Calculated properties

r²SCAN run on C3V5W (space group #156) finished: mean atomic volume = 11.1 Å^3/atom